{"formula": "InPtRh2", "sg": "P4/mmm", "case": "Cd substitutional on In (CdIn), substituted fraction x = 1/8", "xc": "GAM", "remark": "doubtful: it includes the strain energy of another functional's geometry", "substitution energy E_sub [eV]": 1.04}
{"formula": "ordered CdSnAs0.5Sb1.5", "sg": "C2", "case": "Ag substitutional on Cd (AgCd), substituted fraction x = 1/8", "xc": "r2SCAN meta-GGA", "substitution energy E_sub [eV]": 0.88}
{"formula": "Al2ZnO4 spinel", "case": "Be substitutional on Zn (BeZn), substituted fraction x = 1/8", "xc": "HSE06 hybrid DFT", "remark": "doubtful: it includes the strain energy of another functional's geometry", "substitution energy E_sub [eV]": -1.71}
{"formula": "Ca5Sr2Ba5", "sg": "C2/m", "case": "K substitutional on Sr (KSr), substituted fraction x = 1/6", "xc": "PET-MAD-S 1.6 (machine-learned potential)", "substitution energy E_sub [eV]": 0.48}